- polar orthorhombic HfO2 (Pca21), pair made of a scandium-on-hafnium substitution and a tantalum-on-hafnium substitution, charge +1, spin 1/2, about C1 symmetry, nucleus: Ta with 7 O at 1.89 to 2.21 Å, part of the defect, 3.48 Å from the atom with the most spin: r²SCAN on HSE06 geometries (remark: the electron may be partly the host's own) N↑ − N↓ in the atom's Voronoi cell -0.001 electrons